compound, theory, "shortest interfacial Ni–Al bond, adsorbate Ni to surface Al [Å]", shortest Ni(adsorbate)–Ni(surface) bond length [Å], "shortest interfacial N–Al bond, adsorbate N to surface Al [Å]", "shortest interfacial C–Al bond, adsorbate C to surface Al [Å]", max. C-N bond length (adsorbate) [Å], carbon–carbon bond length in the adsorbate [Å]
adsorbed Ni(CH₃N(CH₃)CH₂CHN(CH₃)CH₃) fragment on the Al-terminated (100) facet of NiAl, rev-vdW-DF2, 2.33, 2.61, 2.10, 2.13, 1.55, 1.53